We ran DFT (r2SCAN) on Nb4Ir3Pt (space group P2/m) (at 7.5 GPa) and found that its lattice constant a is 4.814 Å, its lattice constant b is 2.818 Å, its lattice constant c is 9.315 Å, its density is 15.30 g/cm³, its mean distance to the nearest neighbour is 2.772 Å and its shortest distance from Pt to its first shell of neighbours is 2.789 Å.